According to r2SCAN with HSE06 band edges, the amorphous zirconia/largely disordered scandium interface, with 7 O/nm² at the interface (remark: a learned potential made the glass; doubtful) has a p-type barrier height of 4.396 eV.
According to r2SCAN+rVV10 with HSE06 band edges, Fm-3m HoAs(100) on Cmcm BaCu4S3(010) (remark: this method failed a lab check: a barrier's change between two metals on one substrate; 4f levels left out) has an n-type barrier height of -0.05 eV and a p-type barrier height of 0.92 eV.
At the r2SCAN+rVV10 level, sodium tantalate (120) (orthorhombic perovskite structure) covered by nickel(111) (remark: this method failed a lab check: a work of adhesion's change between two substrates) shows a work of separation of 1.11 J/m^2, a W_adh (upper limit 2 × metal surface energy) of 1.11 J/m^2 and a contact angle of 123 °.
According to r2SCAN+rVV10 with HSE06 band edges, a TiIr3(100) (Pm-3m)/gallium antimonide (100) (F-43m) Schottky contact (remark: this method failed a lab check: a barrier's change between two metals on one substrate) has an n-type barrier height of 0.71 eV and a p-type barrier height of -0.09 eV.
According to r2SCAN with HSE06 band edges, Ca2N on CdTe(001) (remark: this method failed its lab check) has an n-type barrier height of -0.10 eV and a p-type barrier height of 1.34 eV.
At the r2SCAN+rVV10 level, two-layer LiNH3I (remark: this method failed a lab check: normal stiffness) shows a layer-breathing force constant per unit area (Kz) of 39.9 GPa/nm.
According to r2SCAN+rVV10 with HSE06 band edges, a dimolybdenum carbide (010) (Pbcn)/zinc antimonate (101) (P42/mnm) Schottky contact (remark: this method failed a lab check: a barrier's change between two metals on one substrate) has an n-type barrier height of 0.36 eV and a p-type barrier height of 2.46 eV.
According to r2SCAN+rVV10 with HSE06 band edges, a hafnium tritelluride (001) (P21/m)/tungsten trioxide (001) (P4/nmm) Schottky contact (remark: this method failed a lab check: a barrier's change between two metals on one substrate) has an n-type barrier height of -0.12 eV and a p-type barrier height of 1.79 eV.
At the r2SCAN meta-GGA level, Er3Si5(0001)/Si(111) interface with In substituted for Si (1.3×10¹⁴/cm²) (remark: the reference site may not be converged; an idealized interface; this method failed its lab check) shows a solute segregation energy ΔE_seg referenced to a bulk-like site in Si of -1.00 eV, a bulk-to-interface segregation energy ΔE_seg (Er3Si5 bulk reference) of 0.07 eV and a partitioning energy (bulk Er3Si5 minus bulk Si) of -1.07 eV.
According to HSE06 + spin-orbit coupling, the Ge0.5Si0.5/Ge0.6875Si0.3125 heterojunction, coherently strained to (001)-oriented Si0.25Ge0.75 has a conduction band lineup (Ge0.6875Si0.3125 measured from Ge0.5Si0.5) of 0.190 eV, a valence band lineup (Ge0.5Si0.5 measured from Ge0.6875Si0.3125) of -0.114 eV, a calculated energy gap of Ge0.5Si0.5 of 0.826 eV and a calculated energy gap of Ge0.6875Si0.3125 of 0.902 eV.
According to r2SCAN+rVV10, P4/mmm NbRu(111) on Cmc21 Ca3Ti2O7(100) (remark: this method failed a lab check: work of separation) has a work of separation of 2.28 J/m^2.
According to r2SCAN with HSE06 band edges, a film of trimolybdenum silicide on silicon(001), with Sb segregation (remark: this method failed its lab check) has an n-type barrier height of 0.41 eV and a p-type barrier height of 0.71 eV.
According to r2SCAN meta-GGA, a film of ScAg4 on silicon(111) has an areal energy density of the interface of 0.38 J/m^2.
At the r2SCAN meta-GGA level, a film of zirconium monosilicide on silicon(001), with Hf segregation shows an areal energy density of the interface of 1.23 J/m^2.
At the r2SCAN+rVV10 with HSE06 band edges level, a vertical MoTeS/hafnium disulfide heterostructure of monolayers shows a conduction band lineup (MoTeS measured from HfS2) of 0.112 eV.
At the r2SCAN+rVV10 level, P-3m1 BaMg2Bi2(0001) on P213 ZrOS(100) shows a work of separation of 1.61 J/m^2, a shortest interatomic distance across the interface of 1.94 angstrom and an interfacial dipole of 0.67 eV.
According to r2SCAN+rVV10, B-terminated magnesium diboride (0001) (aluminium diboride structure) covered by titanium(0001) has an interfacial spacing d of 1.54 angstrom.
At the r2SCAN with HSE06 band edges level, a film of dicobalt silicide on 6H-SiC(0001) (remark: this method failed its lab check) shows an n-type barrier height of 1.27 eV and a p-type barrier height of 1.64 eV.
According to r2SCAN+rVV10, a film of molybdenum phosphide (10-11) (P-6m2) on SrMg(100) (Pm-3m) has a work of separation of 2.56 J/m^2, a shortest interatomic distance across the interface of 2.48 angstrom and a contact potential difference Φ(MoP) − Φ(SrMg) of 0.83 eV.
According to r2SCAN+rVV10, a film of TaRu(101) (P4/mmm) on ZrRh3(100) (Pm-3m) has a work of separation of 5.01 J/m^2, a shortest interatomic distance across the interface of 2.42 angstrom and a contact potential difference Φ(TaRu) − Φ(ZrRh3) of 0.01 eV.
At the r2SCAN+rVV10 level, a film of dicobalt silicide (001) (Pnma) on aluminum arsenate (01-12) (P3121) shows a shortest interatomic distance across the interface of 1.75 angstrom and an interfacial dipole of -1.52 eV.
According to r2SCAN with hybrid band edges, the silicon–amorphous Hf0.6La0.4O1.8 interface (remark: a learned potential made the glass; this method failed its lab check) has a conduction band lineup (Hf0.6La0.4O1.8 measured from Si) of 1.727 eV and a valence band lineup (Si measured from Hf0.6La0.4O1.8) of 2.992 eV.
According to r2SCAN+rVV10 with HSE06 band edges, a vertical WSeTe/W0.25Mo0.75Te2 heterostructure of monolayers has a conduction band lineup (WSeTe measured from W0.25Mo0.75Te2) of 0.463 eV.
According to r2SCAN meta-GGA, a film of Hf5Si3 on silicon(111), with Al segregation has an areal energy density of the interface of 0.94 J/m^2.